Calculated properties

Crystal & System & Theory & Bader charge of the reacting As atom at the transition state [e] & Bader charge of the reacting Ga atom at the transition state [e] & Bader charge of the reacting P atom at the transition state [e] & Bader charge of the reacting H atom at the transition state [e] \\
\hline
adsorbate-free GaAs(110) at an in-plane lattice strain of +1.5% & reaction PH3(g) → PH2* + H* (dissociative adsorption; PH2 goes to the Ga atom and H to the As atom) at two bonded surface atoms (bare Ga and bare As), 1.39 nm² supercell & r2SCAN+rVV10 & -0.61 & 0.75 & 0.82 & 0.02 \\